Calculated properties

crystal  space group  system  theory  result
SrCaHgP2 (100)  Cmc2_1, orthorhombic  8.5 Å thin film  DFT-PBEsol  surface energy 1.00 J/m2
Ti3Cu4Si2 (10-10)  P-62m, hexagonal  20.9 Å thin film  DFT-HSE06  work function 3.58 eV
CsRbAg2HfSe4  P2, monoclinic  Hf-site Ta, site fraction 1/4  r2SCAN+D3(BJ)-ATM  net spin moment of the cell 1 μB; largest spin moment on one atom 0.521 μB
Zr4WZn3 (110)  P4/mmm, tetragonal  7.1 Å thin film  DFT-r2SCAN  work function 4.20 eV